Simulation summary

Formula & Symmetry & Case & Method & Calculated band gap E$_{g}$ [eV] \\
\hline
Pt2Sn3 & P63/mmc & (0001) surface, 13.0 Å film & PBE & 0.00 \\